Simulation summary

We ran LDA on rescaled PBEsol geometries on the type-B ledge (close-packed, with a triangular microfacet as its riser) on the (111)-oriented surface of Co in Fm3̄m, no. 225 (non-reconstructed (775) vicinal slab, 1 ML step height, 13.4 Å terrace width) (remark: the same calculation in r2SCAN+rVV10 missed its lab check) and found that its step energy per repeat unit along the edge is 497 meV and its step line energy is 205.2 meV/Å.
We ran DFT-PBEsol on the open [112̄] step on the (111) surface of NiSi₂ (CaF₂ structure, non-reconstructed, from vicinal (597) with monolayer steps separated by 13.3 Å terraces, complete Si–Ni–Si sandwich on top, step-edge termination with the third lowest PBEsol energy midway between the Si-rich and Ni-rich limits, fewest neighbors on Ni (4), 1 fewer Si per edge repeat than bulk and terraces account for) (remark: the same calculation in r2SCAN+rVV10 missed its lab check) and found that its ledge energy per edge period with μ at the mean of its pure-element bounds is 1384 meV, its step formation energy β per unit length (chemical potentials halfway between the elemental limits) is 209.6 meV/Å, its step formation energy per period in the Ni-rich limit (μ_Ni of pure Ni) is 1046 meV and its step formation energy per period in the Si-rich limit (μ_Si of pure Si) is 1722 meV.